{"compound": "tetragonal YCo2Si2", "space_group": "I4/mmm", "system": "(100) surface plane, 5.7 Å thick film", "method": "DFT (r2SCAN)", "remark": "doubtful", "density of states within about 0.2 eV of the Fermi level [states/eV per atom]": 0.745}
{"compound": "monoclinic Cu11In9", "space_group": "P2/m", "method": "DFT (r2SCAN)", "lattice constant a [Å]": 7.358, "lattice constant b [Å]": 4.342, "lattice constant c [Å]": 10.40}
{"compound": "monoclinic RbH4VO2F4", "space_group": "C2/c", "system": "point defect v_F^0 (site 2 of 2), 24-atom supercell, referenced to the pure elements", "method": "MS-PBEl", "remark": "doubtful: it includes the strain energy of another functional's geometry", "formation energy [eV]": 4.9}
{"compound": "monoclinic SrWO4", "space_group": "P2/c", "method": "DFT (r2SCAN)", "Poisson's ratio (Hill average)": 0.343, "longitudinal speed of sound in a polycrystal [km/s]": 4.456, "transverse speed of sound in a polycrystal [km/s]": 2.178, "elastic Debye temperature [K]": 301.9}
{"compound": "rhombohedral CaPdNi2", "space_group": "R-3m", "system": "point defect V_Pd^0 (6-fold site), 36-atom supercell, referenced to the pure elements", "method": "vdW-DF", "remark": "doubtful: it includes the strain energy of another functional's geometry", "formation energy [eV]": 2.1}
{"compound": "monoclinic KTeOF3", "space_group": "P2_1", "system": "substitutional vanadium impurity at the tellurium site, 1 out of 4", "method": "PBEsol+SOC", "net spin moment of the cell [μB]": 1, "largest spin moment on one atom [μB]": 0.973, "largest orbital moment on one atom, in size [μB]": 0.025}
{"compound": "trigonal Ta2Sn2S7Se", "space_group": "P3m1", "method": "TASK", "density of states within about 0.4 eV of the Fermi level [states/eV per atom]": 0.272}
{"compound": "tetragonal Y4Ag", "space_group": "I4/mmm", "system": "point defect V_Y^0 (4-fold site), 25-atom simulation cell, Ag-rich chemical potentials", "method": "DFT-PBEsol", "formation energy [eV]": 1.7}
{"compound": "rhombohedral FeGa", "space_group": "R-3m", "method": "DFT (r2SCAN)", "density of states within about 0.4 eV of the Fermi level [states/eV per atom]": 0.442, "spin polarisation near the Fermi level [%]": -58.94, "largest spin moment on one atom [μB]": 2.709}
{"compound": "rhombohedral RbTlBr3", "space_group": "R-3", "system": "point defect V_Tl^0 (site 2 of 2), supercell of 40 atoms", "method": "DFT (r2SCAN)", "calculated gap between filled and empty levels [eV]": 0.000}
{"compound": "tetragonal MgC2", "space_group": "P4_2/mnm", "system": "(110) surface plane, 5.5 Å thick film", "method": "DFT (LDA)", "ionization energy [eV]": 6.6}
{"compound": "orthorhombic Pd13In3", "space_group": "Amm2", "system": "point defect V_Pd^0 (site 4 of 7), 32-atom simulation cell, Pd-rich chemical potentials", "method": "DFT-PBEsol", "formation energy [eV]": 1.5}
{"compound": "orthorhombic SrZn", "space_group": "Pnma", "system": "point defect C_i^0, 32-atom simulation cell, Sr-rich chemical potentials", "method": "r2SCAN+rVV10", "formation energy [eV]": 1.5}
{"compound": "CuS2", "space_group": "R-3m", "system": "(11-20) surface, 12.7 Å film", "method": "vdW-DF-C09", "density of states within about 0.2 eV of the Fermi level [states/eV per atom]": 0.462}
{"compound": "Zr3NbPd2", "space_group": "P4/mmm", "system": "(101) surface, 12.7 Å film", "method": "DFT (r2SCAN)", "mean distance to the nearest neighbour [Å]": 2.835, "distance between the film's outermost nuclei [Å]": 11.41, "shortest distance between two atoms [Å]": 2.721}
{"compound": "orthorhombic TaW2Mo", "space_group": "Imm2", "system": "(010) surface plane, 4.5 Å thick film", "method": "hybrid DFT (HSE06)", "density of states within about 0.2 eV of the Fermi level [states/eV per atom]": 0.783}
{"compound": "Mo2CrMn3", "space_group": "R-3m", "system": "neutral Mo-on-Cr antisite, 24-atom cell, from the pure elements", "method": "DFT-PBEsol", "formation energy [eV]": 0.7}
{"compound": "AuBi2As", "system": "(11-20) slab, thickness t ≈ 10 Å (ordered-cell indices)", "method": "vdW-DF3-opt1", "work function [eV]": 4.5}
{"compound": "tetragonal Y5PdCu4", "space_group": "P4/mmm", "system": "(110) surface plane, 7.3 Å thick film", "method": "hybrid DFT (HSE06)", "calculated band gap [eV]": 0.0}
{"compound": "orthorhombic Hf3Ti9Ga4N2", "space_group": "Fmmm", "method": "rMS-RPBEl", "density of states within about 0.4 eV of the Fermi level [states/eV per atom]": 0.977}
{"compound": "hexagonal Y3Ir2NiAl3", "space_group": "P-62m", "system": "(10-10) surface plane, 17.9 Å thick film", "method": "hybrid DFT (HSE06)", "density of states within about 0.2 eV of the Fermi level [states/eV per atom]": 0.529}
{"compound": "Sr2NiWO6", "space_group": "I4/m", "system": "Zn substituting for Ni, 1 in 4", "method": "optB88-vdW", "remark": "doubtful: it includes the strain energy of another functional's geometry", "substitution energy [eV]": -1.7}
{"compound": "orthorhombic GaAl3P4", "space_group": "Amm2", "system": "point defect V_Al^0 (site 2 of 2), supercell of 32 atoms", "method": "DFT (r2SCAN)", "mean outward shift of the defect site's first shell of neighbours [Å]": 0.006, "largest shift of a host atom [Å]": 0.073}
{"compound": "tetragonal Fe6GeSi", "space_group": "P4/mmm", "system": "point defect V_Si^0, 32-atom supercell, referenced to the pure elements", "method": "DFT-PBEsol", "formation energy [eV]": 3.3}